DFT results

As1 C1 P1 V2 (space group P2/m) by rVV10 (remark: doubtful: the cell and its end members may not have kept one structure) → mixing enthalpy with respect to R-3m V2CAs2 and R-3m V2CP2 39.16 meV atom⁻¹